Q: What does PBEsol0 give for B4As3N (P-43m)?
A: The BN–BAs mixing energy (F-43m endmembers as reference) is 481.4 meV per atom.

Task: estimate the vdW-DF3-opt2 result for B2AsN (P-4m2).
Answer: BN–BAs mixing energy (F-43m endmembers as reference) 718.9 meV per atom